First-principles data

| compound | space group | system | method | remark | result |
|---|---|---|---|---|---|
| gaseous CoI(CO)⁻ | - | doublet, anion of: carbonyliodocobalt | ωB97X-D3(BJ) | - | R_Co–I 2.485 angstrom; R_Co–C 1.689 angstrom; C–Co–I interatomic angle 180 ° |
| α-Ge | - | complex formed by a substitutional nitrogen dopant and a substitutional silicon dopant, M<sub>tot</sub> = 0 μ_B at q = +1, M<sub>tot</sub> = 1 μ_B at q = 0 | HISS + one-dimensional multiphonon theory with HSE06 coupling | such values missed their lab check badly, and real capture can be far faster | hole-capture cross section of the 0 charge state at room temperature, direct multiphonon process 1.3e-16 cm² |
| bare W(110) | - | MoO2Cl2 adsorbed on a full inhibitor layer of 3-hexyne (bound by hexyne → C6H9* + ½ H2; 3.4 per nm²), 1.48 nm² cell | transition-state theory on rev-vdW-DF2//r2SCAN+rVV10 | not checked against measurements; with estimated vibrations | 250 °C rate constant for desorption as the intact molecule, as log10(k/s⁻¹) 12.9 |
| LuB<sub>2</sub>C<sub>2</sub> | P4/mbm, tetragonal | structure optimized with r2SCAN | HSE06 + Boltzmann transport with a constant mean free path | the same calculation in r2SCAN missed its lab check | 295 K ordinary Hall coeff. (low field, B along a, − for electrons, + for holes) -3.02 ×10⁻¹⁰ m³/C; ordinary part of the weak-field Hall coefficient at 295 K for H//c (R<sub>H</sub> < 0 if electron-like) -1.40 ×10⁻¹⁰ m³/C; ordinary Hall coefficient R<sub>0</sub> in the weak-field limit at 295 K, averaged over directions (negative for electron-like carriers) -2.48 ×10⁻¹⁰ m³/C |
| the gas-phase reaction Ru(EtCp)Me(CO)2 + H2 → RuHMe(CO)2 + EtCpH | - | - | CCSD(T)//PBE0-D3(BJ) | not checked against measurements | heat of reaction at 298 K (ΔH, negative if exothermic) 246.1 kJ/mol |
| 2,2,6,6-tetramethyl-3,5-heptanedione (enol) adsorbed on TiN(111), with a full layer of O in the places of the next N | - | molecular adsorbate, areal density 0.68 nm⁻² | r2SCAN+rVV10 | an idealized termination; a bond of the surface opens | adsorbate net charge from Bader analysis 0.17 e; ΔΦ -2.04 eV |
| amorphous In-Ga-Zn-O (In:Ga:Zn = 2:1:1) | - | Zn atom (neighbours O at 1.90, 1.98 and 1.99 Å; H at 1.80 Å; nearest metal Zn at 2.70 Å; 1.8 Å from the defect) at an O vacancy holding one H (charge 0; as H on metal; the missing O was bonded to 1 In, 1 Ga and 1 Zn; nearest metals Zn at 2.0 Å, Ga at 2.2 Å, In at 2.2 Å, Ga at 3.0 Å and Zn at 3.5 Å) | LAK on r2SCAN geometries | a learned potential made the glass; the structure isn't a minimum in HSE06; it may ionize in a larger cell; this form is never the stable one in HSE06 | l = 0 component of the spin population in the atom's PAW augmentation sphere 0.007 electrons; atomic p spin population (PAW sphere) 0.013 electrons; d spin density integrated over the atom's PAW sphere 0.005 electrons |
| a-InGaZnO<sub>4</sub> at a low density of 4.75 g/cm³ | - | O atom (bonded to 1 In and 3 Zn at 2.04 to 2.12 Å), defect-free quenched configuration #4 | HSE06 on r2SCAN geometries | such values missed their lab check; a learned potential made the glass | ¹⁷O C_Q 2.73 MHz |
| RuTi | Pm-3m, cubic | molybdenum diffusing by the vacancy mechanism, replacing ruthenium, with a ruthenium-site vacancy as its partner | RPBE on r2SCAN geometries | not checked against measurements; an upper bound; activation energies built on it missed their lab check | migration barrier in all three dimensions 3.94 eV; highest transition-state energy among the impurity hops, referenced to the ground-state impurity–vacancy complex 3.65 eV |
| TaCl5 adsorbed on bare RuAl(110) | - | coverage 1.00 per nm², intact | r2SCAN+rVV10 | at best metastable, as a reacted form is lower in r2SCAN+rVV10 | adsorbate net charge from Bader analysis -0.83 e; ΔΦ 0.73 eV |
| polar o-ZrO<sub>2</sub> with 6.25% of the cations replaced by Si | - | -2% biaxially strained (001) film, disorder represented by a single Zr<sub>30</sub>Si<sub>2</sub>O<sub>64</sub> SQS, concerted polarization flip, polar and spacer layers exchanging roles | HSE06 on r2SCAN+rVV10 geometries | - | calculated band gap (at the transition state) 5.65 eV |
| pair of neutral Y and Ta atoms in vacuum | - | most stable electronic state found, E = 0 for the dissociated atoms | scalar-relativistic CCSD(T) | not checked against measurements | interaction energy ΔE<sub>int</sub> at 0.9 Å 358.5 eV; interaction energy ΔE<sub>int</sub> at 1 Å 222.6 eV |
| amorphous Al2O3 on amorphous InGaZnO4 | - | added N atom (bonded to 3 Al at 1.82 to 2.00 Å and 1 In at 2.16 Å; 2.6 Å into the amorphous Al2O3 from the interface) at an O vacancy with added N (charge -1; 2.6 Å into the amorphous Al2O3 from the interface) in a stack | hybrid DFT (HSE06) | one small model of the interface; includes a wider rearrangement of the stack | q_N (IAO, ground state) -1.10 e |
| gaseous Ti(NH2)(NMe2)2⁻ | - | triplet, anion of: amidobis(dimethylamido)titanium | PBE0-D3(BJ)//ωB97X-D3(BJ) | the singlet is spin-contaminated, so the true gap may differ much; a ground state's spin is unsure; the ion is at best metastable | S–T gap E<sub>singlet</sub> − E<sub>triplet</sub> (without ZPVE) 0.16 eV |
| additional Ca atom in organosilicate glass (SiCOH) containing one CH3 group for every three Si | - | charge state 0, ground-state site in each structural model, averaged over models | r2SCAN+rVV10 on r2SCAN geometries | not checked against measurements; the glass is a bond-switching model | E<sub>sol</sub> (ref. bulk Ca) -0.51 eV; insertion energy relative to an isolated Ca atom -2.74 eV |
| Cl⁺ fragment ion production via e⁻ + WCl<sub>3</sub> → WCl<sub>2</sub> + Cl⁺ + 2e⁻ in the gas phase | - | - | PBE0-D3(BJ)//ωB97X-D3(BJ) | not checked against measurements; a ground state's spin is unsure | 0 K thermochemical threshold energy 17.41 eV |
| CuAl<sub>2</sub> | I4/mcm, tetragonal | copper vacancy | r2SCAN + defect scattering theory | not checked against measurements | direction-averaged residual resistivity per atomic percent in the dilute limit 2.35 μΩ cm per at.%; a-axis residual resistivity per atomic percent in the dilute limit 2.67 μΩ cm per at.%; c-axis residual resistivity per atomic percent in the dilute limit 1.72 μΩ cm per at.% |
| Al | Fm-3m | Mn-Mn pair (Mn on Al's site), 108-site supercell | DFT (r2SCAN) | - | Mn–Mn distance in the lowest-energy configuration found 4.87 angstrom |
| bond scission of adsorbed Mo(PF<sub>3</sub>)<sub>5</sub> that gives Mo(PF<sub>3</sub>)<sub>4</sub>* and PF<sub>3</sub>* on Si-terminated MoSi<sub>2</sub>(112) with the tetragonal crystal structure | - | - | harmonic transition-state theory on RPBE//rev-vdW-DF2 | - | log10(k<sub>f</sub>/s⁻¹) at 200 °C 3.0; log10(k<sub>f</sub>/s⁻¹) at 300 °C 4.9; log10(k<sub>f</sub>/s⁻¹) at 400 °C 6.3 |
| gaseous Mn(CO)4 | - | - | PBE0-D3(BJ) | a ground state's spin is unsure | μ 0.00 D; HOMO level -6.33 eV; calculated energy difference between the LUMO and the HOMO 3.03 eV; vibrational zero-point energy 87.3 kJ/mol; absolute entropy at 298 K (standard state) 402 J/(mol K); strongest IR band position (harmonic) 2062 cm⁻¹ |
| an adlayer of CHC on Ru(10-15) | - | 1.35 nm² cell | optB88-vdW//rev-vdW-DF2 | at best metastable in rev-vdW-DF2 | average formation energy per adsorbed species at 10.3 per square nanometre, relative to CH<sub>4</sub> and H<sub>2</sub> in the gas phase 2.46 eV |
| niobium at the coincidence-lattice interface between Mo(110) and the N-terminated (000-1) face of wurtzite-structure AlN | - | 1 solute per 0.84 nm², 6:5 surface unit cell match, twist angle 19.5°, AlN strain 1.4% and -0.6% | DFT (r2SCAN) | not checked against measurements; an idealized interface, with no sites tried inside the AlN | free-surface segregation energy of a solute from a substitutional site in bulk Mo to the Mo fracture surface (negative if bound) -0.18 eV |
| α-quartz SiO<sub>2</sub> | P3<sub>2</sub>21, trigonal | aluminum at the silicon position | DFT (r2SCAN) | - | number of unpaired electrons in the 0 charge state 1; number of unpaired electrons in the -1 charge state 0.0 |
| hexagonal GaN | - | manganese at the gallium position, neutral charge state, spin magnetic moment 4 μ<sub>B</sub> | hybrid DFT (HSE06) | from a small supercell, whose images affect the defect strongly | minimum principal value of the onsite force-constant tensor Φ<sub>ii</sub> of the manganese atom 9.5 eV/Å²; intermediate principal value of the onsite force-constant tensor Φ<sub>ii</sub> of the manganese atom 15.7 eV/Å²; maximum principal value of the onsite force-constant tensor Φ<sub>ii</sub> of the manganese atom 17.2 eV/Å² |